First-principles data

When AlIn₄P₂Sb₃(100) surface [C2] (14.6 Å film) is calculated with PBEsol, the CBM depth below vacuum is 3.56 eV. When Mg3Sc3Rh2 [P-62m] is calculated with HSE06, the density of states N(E) averaged over approximately E_F ± 0.4 eV is 0.511 states/eV per atom.